Computed values

Ge on Si's site near the interface of Si4O5N2 on Si(001), 1.4 Å into the amorphous Si4O5N2 from interface 2, at a site bonded to 1 N + 3 O / TASK (remark: one site in one model; shallow levels aren't counted) / stable charge across the gap of Si: 0.00 e
near-interface O vacancy in interface model 2 of SiO2 on Si(001), d_int = 1.4 Å (in a-SiO2, from interface #1) / HISS (remark: one site in one model; shallow levels aren't counted) / stable charge across the gap of Si: 0.00 e
a Si dangling bond (backed by three Si) with added S near the interface of HfO2 on Si(001), 0.6 Å into the Si from interface 1, the upper (001) face of Si against HfO2 / HSE (remark: one site in one model; shallow levels aren't counted; a lower structure may be missing; the passivant also bonds to other atoms; the defect moves or rebonds away from this site) / stable charge across the gap of Si: 0.00 e
Si_2O≡Si• dangling bond with added SH, near the Al2O3/Si(001) interface, distance from interface 2 0.6 Å, within Si, underside (001) face adjoining Al2O3 / r²SCAN (remark: one site in one model; shallow levels aren't counted; a lower structure may be missing; the passivant also bonds to other atoms) / stable charge across the gap of Si: 0.00 e
O vacancy close to the Si(001)/HfSiO4 interface, interface 2 (lower Si (001) face vs. HfSiO4), 4.4 Å into a-HfSiO4, site with bonds to 1 Hf and 2 Si / TASK (remark: one site in one model; shallow levels aren't counted; includes a wider rearrangement of the stack) / stable charge across the gap of Si: 0.00 e
interstitial O near the interfaces of Hf0.5Zr0.5O2 on an interfacial SiO2 layer on Si(001), 0.1 Å into the amorphous Hf0.5Zr0.5O2 from interface 2, the first interface of SiO2 with Hf0.5Zr0.5O2, bonded to 1 Si + 2 Zr at charge 0, bonded to 1 Si + 2 Zr at charge -2 / TASK (remark: one site in one model; shallow levels aren't counted; the defect moves or rebonds away from this site; its depth differs with its charge) / stable charge across the gap of Si: -2 e
O vacancy close to the Si(001)/Si2N2O interface, at a depth of 4.0 Å in amorphous Si2N2O from interface 1, 2-fold coordinated by Si / HSE (remark: one site in one model; shallow levels aren't counted) / stable charge across the gap of Si: 0.00 e